Computed values

Q: What does HSE06 give for Ba₂SrFe₃O₉ in P-3m1, No. 164?
A: The DOS within ~0.4 eV of EF is 0.091 states/eV per atom, the DOS spin polarization near EF is 96.16 % and the highest spin magnetic moment among all atomic sites is 3.713 μB.

Q: What does HSE06 give for GaAlNSb in Cm, No. 8 (Cm order with 50% unlike pairs) (remark: doubtful: a label or description may not fit the structure that was computed)?
A: The DOS within ~0.4 eV of EF is 0.138 states/eV per atom.

Q: What does PBEsol give for ScMn₂B₆ in Immm, No. 71 (spins alternating (110) planes)?
A: The DOS within ~0.4 eV of EF is 0.472 states/eV per atom, the highest spin magnetic moment among all atomic sites is 0.000 μB and the ΔE vs. FM start is 15.53 meV per Mn atom.

Q: What does PBEsol give for Nb₂MoCo₆Al₃ in P4/mmm, No. 123?
A: The DOS within ~0.4 eV of EF is 0.714 states/eV per atom.

Task: estimate the SCAN+rVV10 result for FeBi₂O₆ in Pnnm, No. 58 (at 20 GPa).
Answer: DOS within ~0.4 eV of EF 0.248 states/eV per atom, DOS spin polarization near EF 5.33 % and highest spin magnetic moment among all atomic sites 0.955 μB

Q: What does PBEsol give for Ba₃CaTa₄Ir₄ in I4mm, No. 107 (+2.4% uniaxial strain along [100], other dimensions held)?
A: The DOS within ~0.4 eV of EF is 0.840 states/eV per atom, the total energy per atom referenced to zero strain is 6.552 meV per atom and the σ_uniaxial (tensile > 0) is 3.407 GPa.

Task: estimate the LDA result for Ag2ZnO4 in Fd-3m (remark: doubtful: a missing or small moment may come from starting with too little spin, or none).
Answer: DOS within ~0.4 eV of EF 1.032 states/eV per atom

Q: What does r2SCAN+rVV10 give for Fe3PbTe2 in P63/mmc (on the lattice of Fe3GeTe2)?
A: The DOS within ~0.4 eV of EF is 0.540 states/eV per atom, the DOS spin polarization near EF is -13.19 %, the second-order elastic constant C11 is 213.4 GPa, the second-order elastic constant C12 is 158.8 GPa, the second-order elastic constant C13 is 27.86 GPa and the second-order elastic constant C33 is 63.26 GPa.

Q: What does WC give for Fe2ZnAl in I4/mmm (spins ferromagnetic)?
A: The DOS within ~0.4 eV of EF is 0.682 states/eV per atom, the DOS spin polarization near EF is -56.83 % and the highest spin magnetic moment among all atomic sites is 2.331 μB.

Q: What does BEEF-vdW give for Ba4Pd4Li3AgZn4 in R3m?
A: The DOS within ~0.4 eV of EF is 0.529 states/eV per atom.

Task: estimate the rev-vdW-DF2 result for Hf₃NbO₈ in Cmmm, No. 65 (remark: doubtful: a missing or small moment may come from starting with too little spin, or none).
Answer: DOS within ~0.4 eV of EF 0.407 states/eV per atom

Q: What does rVV10 give for C26H12Br4GaS14 in P21/m (-0.8% biaxial strain in the (001) plane)?
A: The DOS within ~0.4 eV of EF is 0.055 states/eV per atom, the total energy per atom referenced to zero strain is 0.142 meV per atom and the mean in-plane stress σ∥ (positive = tensile) is -0.202 GPa.

Task: estimate the r2SCAN result for La4Cu4As3P in Imm2 (at 6 GPa).
Answer: DOS within ~0.4 eV of EF 0.582 states/eV per atom

Q: What does vdW-DF-C09 give for InSb₂Al₂P₅ in C222₁, No. 20?
A: The DOS within ~0.4 eV of EF is 0.383 states/eV per atom.

Q: What does r2SCAN give for UNi₂Si₂ in I4/mmm, No. 139 (remark: doubtful: the cells may be in different spin or electronic states, so their differences needn't come from the stated change)?
A: The DOS within ~0.4 eV of EF is 0.909 states/eV per atom, the DOS spin polarization near EF is 13.70 % and the highest spin magnetic moment among all atomic sites is 2.121 μB.

Q: What does LDA give for BaPdAgBiSb in Pma2 (at 6 GPa)?
A: The DOS within ~0.4 eV of EF is 0.372 states/eV per atom.

Task: estimate the r2SCAN result for MgCr₂Pd₉ in I4/mmm, No. 139 (remark: not the ground state).
Answer: DOS within ~0.4 eV of EF 1.085 states/eV per atom, DOS spin polarization near EF 33.49 % and highest spin magnetic moment among all atomic sites 3.498 μB

Task: estimate the OFR2 result for Sc₆AlGaO in I-4m2, No. 119.
Answer: DOS within ~0.4 eV of EF 0.990 states/eV per atom

Q: What does PBEsol give for Ag₂CuSbSe₄ in Pmm2, No. 25?
A: The DOS within ~0.4 eV of EF is 0.563 states/eV per atom and the ΔE relative to the I-42m configuration is 54.79 meV per atom.

Q: What does r2SCAN+rVV10 give for ScTl3C3 in P63/mmc?
A: The DOS within ~0.4 eV of EF is 0.177 states/eV per atom.

Task: estimate the rev-vdW-DF2 result for TaW₃Se₈ in P-6m2, No. 187 (+1.6% biaxial strain in the (0001) plane, other dimensions held).
Answer: DOS within ~0.4 eV of EF 0.217 states/eV per atom, total energy per atom referenced to zero strain 7.029 meV per atom and mean in-plane stress σ∥ (positive = tensile) 3.366 GPa

Q: What does r2SCAN give for L10 PtMn (+1% biaxial strain in the (100) plane) (remark: doubtful: the run may have ended in a false, metastable or unconverged electronic or spin state)?
A: The DOS within ~0.4 eV of EF is 0.343 states/eV per atom.

Q: What does OFR2 give for Hf₄WSe₆Te₄ in P3m1, No. 156?
A: The DOS within ~0.4 eV of EF is 0.306 states/eV per atom.

Task: estimate the mBEEF result for C₁₂H₈N₂Te₄ in P-1, No. 2.
Answer: DOS within ~0.4 eV of EF 0.083 states/eV per atom

Task: estimate the PBEsol result for HfZrV₆Ge₄ in Amm2, No. 38 (+2.4% biaxial strain in the (001) plane) (remark: doubtful: the average over energy may be far from the value at the Fermi level itself, and can even change the other way).
Answer: DOS within ~0.4 eV of EF 0.635 states/eV per atom

Task: estimate the r2SCAN+SOC result for Ni₂AlIn in Pmma, No. 51 (+3.6% shear strain between [010] and [100]).
Answer: DOS within ~0.4 eV of EF 0.439 states/eV per atom

Q: What does r2SCAN give for Fe₅Pt₆Pd in Cmmm, No. 65 (spins ferromagnetic)?
A: The DOS within ~0.4 eV of EF is 0.642 states/eV per atom, the DOS spin polarization near EF is -45.61 % and the highest spin magnetic moment among all atomic sites is 3.303 μB.

Q: What does rev-vdW-DF2 give for VW3Se8 in Pmm2?
A: The DOS within ~0.4 eV of EF is 0.352 states/eV per atom.

Task: estimate the r2SCAN result for TiIrSi in Pnma (at 10 GPa).
Answer: DOS within ~0.4 eV of EF 0.587 states/eV per atom

Q: What does vdW-DF-cx give for Zr3W3C5 in Cm?
A: The DOS within ~0.4 eV of EF is 0.378 states/eV per atom.

Task: estimate the OFR2 result for Ti3ZnN2 in P63/mmc.
Answer: DOS within ~0.4 eV of EF 0.509 states/eV per atom

Q: What does PBEsol give for Ta₄CO₂N in P4/mmm, No. 123?
A: The DOS within ~0.4 eV of EF is 0.456 states/eV per atom.